monoclinic Cs3P2 (C2/c) was studied in r²SCAN+rVV10, where its maximum magnetic moment on an individual atom equals 0.15 μB, its μ_0M equals 0.06 T and its magnitude of the spin polarization at the Fermi level equals 100 %. K7NaPb4Cl16 (Cm) was studied in r²SCAN+rVV10, where its bulk modulus equals 21 GPa.